Mo0.75Rh0.25O2 (P42/mnm), random alloy / r2SCAN+U / average Mo–O nearest-neighbor distance 2.02 Å / average Rh–O nearest-neighbor distance 2.02 Å
Co2Mn0.75Nb0.25Ga (Fm-3m), random alloy / r2SCAN / average Co–Mn nearest-neighbor distance 2.48 Å / average Co–Nb nearest-neighbor distance 2.50 Å